DFT results

| Crystal | Space group | Functional | Anisotropic Eliashberg T$_{c}$ [K] | measured |
|---|---|---|---|---|
| NiAs-type platinum monobismuthide | - | anisotropic Eliashberg theory in PBEsol | 0.6 | superconducting temperature 1.21 K (B8_1) |
| Ra$_{2}$PbBi$_{2}$ | Immm, #71 | anisotropic Eliashberg theory in PBEsol | 2.9 | - |
| WRe$_{2}$B | Cmcm, #63 | anisotropic Eliashberg theory in PBEsol | 1.0 | - |
| Hf$_{2}$Nb$_{4}$Ag | I4/mmm, #139 | anisotropic Eliashberg theory in PBEsol | 7.9 | - |
| HfTiN$_{2}$ | R$\bar{3}$m, #166 | anisotropic Eliashberg theory in PBEsol | 8.5 | - |
| Zr2RuRh | Fm-3m | anisotropic Eliashberg theory in PBEsol | 3.6 | - |
| LiCoSi | P4/nmm, #129 | anisotropic Eliashberg theory in PBEsol | 0.0 | - |
| LaAu | Cmcm | anisotropic Eliashberg theory in PBEsol | 0.0 | - |